When the SnGe(101̄0) surface (space group P6₃mc) (H-passivated thin film, t = 3.7 Å) is calculated with DFT (LDA), the ionization energy is 4.94 eV.
When a two-dimensional structure of Sn₃Pb₂SrO₆ is calculated with DFT-PBE (remark: doubtful), the ionization energy is 3.09 eV.